Calculated properties

PBEsol gives rhombohedral MgSnSe2 [R-3m] (at 2 GPa) (remark: without LO-TO splitting) a maximum zone-center phonon frequency (no LO-TO splitting) of 294 1/cm.